Computed values

## VMoSe2Te2 (P-6m2)
rVV10+SOC results
density of states within about 0.2 eV of the Fermi level: 0.278 states/eV per atom
largest spin moment on one atom: 0.891 μB
largest orbital moment on one atom, in size: 0.002 μB

## Al2InP3 (P6322), -1.2% biaxial strain in the (10-10) plane
r²SCAN+rVV10 results
density of states within about 0.4 eV of the Fermi level: 0.265 states/eV per atom
energy relative to the unstrained cell: 2.700 meV/atom
mean in-plane stress, positive in tension: -2.187 GPa